crystal; symmetry; functional; K0 [GPa]
FrLiHgS2; I-4m2; PET-MAD-S 1.6+D3(BJ) (machine-learned potential); 28
MgSTe3Zn3; Pmm2; PBEsol; 50
AlCuMg; P-62m; PBEsol; 82
ILi6O5P; F-43m; PBEsol; 61
Ge2La6SSe3; C2; PET-OMAD-S (machine-learned potential); 68
LaAu2Zn2; I4/mmm; vdW-DF-cx; 94
Al3Pd2Y; P6/mmm; HISS; 123
Pt3SSe2Te3; R3; rVV10; 59